Zn solute at the Σ7(321)[-111] STGB of fcc Ir, solute swapped for an Ir atom 2.0 Å from the plane of the boundary, one per 0.83 nm² of boundary area by r²SCAN (remark: this method missed its lab check) → E_seg vs. substitutional solute in bulk Ir (E_seg < 0: segregation favored) -0.08 eV